C6H16Ag2Cl4N2 (space group P21/c)
functional: r2SCAN+rVV10
electron effective mass along c: 0.74 m₀
me* along b: 0.87 m₀
electron effective mass m* parallel to the reciprocal axis a*: 1.2 m₀

C14H15BrN2O2 (space group C2)
functional: r2SCAN+rVV10
electron effective mass along c: 8.1 m₀
me* along b: 19 m₀

ordered Cs0.5K0.5Au (space group Amm2)
functional: DFT-r2SCAN
electron effective mass along c: 0.23 m₀
electron effective mass me* along the a direction: 0.25 m₀
me* along b: 0.44 m₀

CeAsO3 (space group P2_1/m)
functional: r2SCAN+U
mn* at 13° to the bc-plane normal: 5.9 m₀
me* along b: 6.6 m₀
electron effective mass in a direction tilted 13 degrees from the c axis: 9.3 m₀

Ba2PtUS6 (space group I4/m)
functional: r2SCAN+rVV10
effective mass of conduction electrons within the a–b plane: 48 m₀

Ba2GeSe2S2 (space group P2_1/m)
functional: r2SCAN+rVV10
me* along b: 0.40 m₀
effective electron mass at 6° to the [10−1] direction: 0.64 m₀
effective electron mass at 13° to the [101] direction: 1.8 m₀

C16H14N2OS (space group P21)
functional: r2SCAN+rVV10
electron effective mass along a direction 10° from [100]: 14 m₀
me* along b: 20 m₀

AgAuGa2S4 (space group I-4)
functional: DFT-r2SCAN
effective mass of conduction electrons within the a–b plane: 0.16 m₀
electron effective mass along c: 0.14 m₀

Tl2UCl5F (space group Cm)
functional: r2SCAN+rVV10
me* along b: 13 m₀
electron effective mass in a direction tilted 2 degrees from the c axis: 16 m₀
mn* at 2° to the bc-plane normal: 35 m₀

Cr3SBr7 (space group P3m1)
functional: r2SCAN+U+rVV10
effective mass of conduction electrons within the a–b plane: 1.0 m₀
electron effective mass along c: 3.5 m₀

BaHo2ZnO5 (space group Pnma)
functional: DFT-r2SCAN
me* along b: 0.69 m₀
electron effective mass along c: 0.91 m₀
electron effective mass me* along the a direction: 1.6 m₀

Sr6Bi2AsP (space group P21/c)
functional: r2SCAN+rVV10
me* along b: 0.14 m₀
me* perpendicular to that axis: 0.17 m₀

NaV6O11 (space group Cmc2_1)
functional: r2SCAN+U
electron effective mass me* along the a direction: 7.1 m₀
electron effective mass along c: 7.2 m₀
me* along b: 37 m₀

Ra2H2S (space group P-3m1)
functional: r2SCAN+rVV10
effective mass of conduction electrons within the a–b plane: 0.67 m₀
electron effective mass along c: 0.65 m₀

RaPuBr6 (space group R-3)
functional: r2SCAN+rVV10
effective mass of conduction electrons within the a–b plane: 20 m₀
electron effective mass along c: 8.3 m₀

Rb4Mg3H10 (space group I4/mmm)
functional: DFT-r2SCAN
effective mass of conduction electrons within the a–b plane: 0.47 m₀

BaLu2O4 (space group Cmcm)
functional: DFT-r2SCAN
electron effective mass me* along the a direction: 0.34 m₀
me* along b: 0.65 m₀
electron effective mass along c: 1.1 m₀

Li6AsS5At (space group P1)
functional: DFT-r2SCAN
mn* at 22° to the bc-plane normal: 0.35 m₀
me* perpendicular to that axis: 0.37 m₀

ThPu2O6 (space group P-3m1)
functional: DFT-r2SCAN
effective mass of conduction electrons within the a–b plane: 3.8 m₀

Rb3Ca2Br6F (space group I4/mmm)
functional: r2SCAN+rVV10
effective mass of conduction electrons within the a–b plane: 0.39 m₀
electron effective mass along c: 0.43 m₀

MnV4O12 (space group C2)
functional: r2SCAN+U
me* along b: 3.2 m₀
electron effective mass along a direction 11° from [100]: 4.1 m₀
electron effective mass along a direction 11° from the reciprocal axis c*: 12 m₀

RbSmHgTe3 (space group Cmcm)
functional: r2SCAN+rVV10
electron effective mass me* along the a direction: 0.20 m₀
electron effective mass along c: 0.33 m₀
me* along b: 0.40 m₀

Rb2Pb2S3 (space group C2/c)
functional: r2SCAN+rVV10
electron effective mass in a direction tilted 10 degrees from the c axis: 0.31 m₀
mn* at 10° to the bc-plane normal: 0.85 m₀
me* along b: 1.5 m₀

CoGe2F6 (space group C2/c)
functional: r2SCAN+U
electron effective mass along a direction 4° from the reciprocal axis c*: 36 m₀